Al2AsSb (space group R3m), (11-20) surface, 18.7 Å film by LDA -> surface energy 0.72 J/m2
RuRh (space group R-3m), (11-20) surface, 6.7 Å film by PBEsol -> surface energy 3.10 J/m2
Be₆P₂BiAs (space group Fmm2) by r2SCAN -> volume 15.1 Å³/atom
ordered InP₀.₅As₀.₅ (space group R3m), (112̄0) surface, 8.6 Å thick by PBE -> ionization energy 5.07 eV